Formula & System & Theory & Remark & Result \\
\hline
amorphous mixed oxide of indium, gallium and zinc in the atomic proportions 1:1:4 & O atom (bonded to 4 Zn; 3.44 Å from the defect) at an O vacancy (charge +2; the missing O was bonded to 1 Ga and 3 Zn; nearest metals Ga at 1.8 Å, Zn at 2.0 Å, Zn at 2.3 Å, Zn at 2.5 Å and Ga at 2.9 Å) & HSE06 on r²SCAN geometries & such values missed their lab check; a learned potential made the glass & ¹⁷O quadrupole coupling C_Q (eQV_zz/h) -2.32 MHz \\
a-WO3 & reaction W-O + HCl → W-Cl + H-O of one molecule with one W-O bond, pristine network before the molecule arrives, at one representative 1.93 Å bond from the attacked W in its WO6 unit to the leaving O, which bridges 2 W at 109° & r²SCAN+rVV10 & a learned potential made the glass; its cells are open ones, with large voids & net atomic charge on the attacked W (Bader) 3.07 e; Bader charge of the leaving oxygen -1.04 e \\
the reaction SiH3CH3* → SiH2CH3* + H* on Si-terminated tetragonal MoSi2(112) precovered with 12.1 O per nm² & 1.24 nm² cell & harmonic transition-state theory on optB88-vdW//rev-vdW-DF2 & the same calculation in rev-vdW-DF2 missed its lab check on clean surfaces' barriers; the layer has a lower arrangement that the search missed; the surface itself rearranges; may include a further rebuilding of the surface & log10 of the reactive uptake coefficient at 300 °C, excluding site blocking by the layer -8.8 \\
silylation channel of the gas-phase IrCl(CO)3 + SiH2Cl2 reaction leading to Ir(SiHCl2)(CO)3 + HCl & - & PBE0-D3(BJ)//ωB97X-D3(BJ) & not checked against measurements & enthalpy change from reactants to products at 298 K 15.3 kJ mol⁻¹ \\
Si3N4(0001) (β phase, NH2: 6.0 nm⁻², NH: 6.0 nm⁻²) & C atom (in C4H13N2Si; bonded to 2 H, N and C; one of 2 alike) of the adsorbed product of the step N-SiH2(NEt2)* + NH2 → N-SiH(NH2)(NEt2)* + H (earlier: SiH2(NEt2)2 binds at N-H and loses NEt2 as HNEt2), surface concentration Γ = 0.67 nm⁻² & r²SCAN on r²SCAN+rVV10 geometries & the product may have lower forms & C Bader charge (ground state) 0.41 e; final-state Bader charge of C, including the core-hole charge -0.74 e; Bader electrons gained by the adsorbate upon core-hole creation (overestimates the charge transfer) 0.08; spread of initial-state C 1s binding-energy shifts over like sites (maximum minus minimum) 0.19 eV \\
amorphous Al2O3 with 7.2 OH per nm² & band of the Al-O stretch of OH bonded to Al (one mode per cell) at the reacting site after the step O-H* + HfCl4 → O-HfCl3* + HCl, 1.1 nm² cell & r²SCAN+rVV10 & one small patch, and a learned potential made the glass; other bonds also changed, which the equation doesn't show; the product may have lower forms & average length of the bonds undergoing the stretching vibration 1.693 angstrom; longitudinal interatomic force constant (Cartesian IFC) of the bond 24.3 eV/Å² \\
rhombohedral BTO & Na(i) center & HSE & this charge state isn't settled & closest sodium–oxygen distance, charge state +1 2.06 angstrom; closest sodium–oxygen distance, charge state 0 2.08 angstrom \\
amorphous In-Ga mixed oxide with a molar In-to-Ga ratio of 3:1 & In atom (bonded to 5 O; 3.42 Å from the defect) at an O vacancy holding one H (charge -1; as H on metal; the missing O was bonded to 4 In; nearest metals In at 2.0 Å, In at 2.3 Å, In at 2.3 Å, In at 2.3 Å and In at 3.6 Å) & r²SCAN & not checked against measurements; a learned potential made the glass; it may ionize in a larger cell; metals trap two of the electrons, and in HSE06 such forms are almost never as stable as charge +1; without the cell's charged background, about 0.2 eV higher per unit of positive charge; with the core hole its sign may differ & ΔE_B(In 1s, initial state) with respect to the pristine-film In average 0.31 eV; In 1s BE shift (initial state only, same atom, defective minus pristine) -0.08 eV \\